optB88-vdW//rev-vdW-DF2 run on surface reaction CNH2_ads → NH2_ads + C_ads over Ru(0001) (remark: not checked against measurements) finished: ΔE of reaction with adsorbates at infinite separation = -0.12 eV
r²SCAN+rVV10 run on Mo(110) (clean surface), reaction PhCOOH → C7H5O2* + H* (by O-H scission; PhCOOH = benzoic acid), 1.12 nm² cell (remark: not checked against measurements) finished: reaction energy to the adsorbed products, relative to the separated reactants = -5.19 eV